First-principles data

Task: estimate the harmonic transition-state theory on r2SCAN+rVV10//rev-vdW-DF2 result for the reaction N2H4* → NH2NH* + H* on Ru(10-15) precovered with 1.2 dmbd per nm² (1.69 nm² cell, dmbd: 2,3-dimethylbutadiene) (remark: the same calculation in rev-vdW-DF2 missed its lab check on clean surfaces' barriers; any barrier to entering the layer is left out).
Answer: log10 of the unblocked reaction probability per gas-surface encounter at 300 °C (no blocking by the layer) 0.0

Task: estimate the harmonic transition-state theory on rev-vdW-DF2 result for the reaction Mo((CH3)3CN)2Cl2* → Mo(CH3C(CH2)(CH3)N)((CH3)3CN)Cl2* + H* on Mo(110) precovered with 9.1 NH per nm² (periodic surface cell of 1.75 square nanometres) (remark: this method missed its lab check on clean surfaces' barriers; the layer has a lower arrangement that the search missed; the layer rearranges into a higher form than its reference, and a lower one may exist; may be too fast, as any rise to the separated fragments isn't counted).
Answer: log10 of the unblocked reaction probability per gas-surface encounter at 300 °C (no blocking by the layer) 0.0

Task: estimate the harmonic transition-state theory on r2SCAN+rVV10//rev-vdW-DF2 result for the reaction HCHO* → CH2* + O* on Rh(111) precovered with 1.9 (MeCp) per nm² (1.57 nm² cell) (remark: the same calculation in rev-vdW-DF2 missed its lab check on clean surfaces' barriers; any barrier to entering the layer is left out; the slab's lower magnetic state isn't used).
Answer: log10 of the unblocked reaction probability per gas-surface encounter at 300 °C (no blocking by the layer) -2.2

Q: What does harmonic transition-state theory on optB88-vdW//rev-vdW-DF2 give for (CH$_{3}$)$_{3}$CNH$_{2}$* → CH$_{3}$C(CH$_{2}$)(CH$_{3}$)NH$_{2}$* + H* on Ir(111) precovered with 1.9 hfac nm⁻² (1.61 nm² cell, hfac: hexafluoroacetylacetonate) (remark: the same calculation in rev-vdW-DF2 missed its lab check on clean surfaces' barriers; any barrier to entering the layer is left out; may be too fast, as any rise to the separated fragments isn't counted)?
A: The log10 of the unblocked reaction probability per gas-surface encounter at 300 °C (no blocking by the layer) is 0.0.